DFT results

Task: estimate the PBEsol+DMFT result for Fe4Pt3Ni2 in C2/m.
Answer: largest screened d-shell local moment in the paramagnetic phase 2.419 μB and largest instantaneous d-shell moment m_inst 2.710 μB